Calculated properties

## TiMoAl in F-43m
WC results
E_form: 0.56 eV atom⁻¹